DFT results

| Compound | Symmetry | System | Theory | Remark | Result |
|---|---|---|---|---|---|
| ordered FeSn0.5Ge0.5 | P-6m2, no. 187 | - | PBEsol | - | ΔH_f -0.09 eV per atom |
| ordered W0.5Mo0.5S2 | P-6m2, no. 187 | uniaxial [1-100] strain of -1% | PBE+D3(BJ) | - | static dielectric constant κ 12.2 |
| Ge3CO8 | C2 | - | MACE-MPA-0 (machine-learned potential) | - | bulk modulus B_0 35 GPa |
| CaCd2Sb2 | P-3m1 | - | r2SCAN | without LO-TO splitting | highest-frequency Γ mode without LO–TO splitting 167 1/cm |